When SnSSe (P3m1) is calculated with PBE+D3, the average volume per atom is 25 Å^3/atom.